DFT results

| formula | case | theory | remark | core-level Hf 4f7/2 binding-energy shift (relative to the substrate's own line) [eV] |
|---|---|---|---|---|
| (1̄11)-oriented monoclinic HfO₂ with a hydroxylated surface holding 2.3 terminal OH, 2.3 bridged OH and 2.3 H₂O per square nanometre | surface Hf atom (bonded to 6 O, and to N of the adsorbate; 1.9 Å below the adsorbate-free surface's top heavy atom) beside the adsorbed product of the step O-H* + Sn(NMe2)4 → O-Sn(NMe2)3* + HNMe2, coverage 0.76 per nm² | PBEsol ΔSCF on r2SCAN+rVV10 geometries | its lab check passed, but had no case like this; the product may have lower forms; less sure for a transition metal in a compound | 0.09 |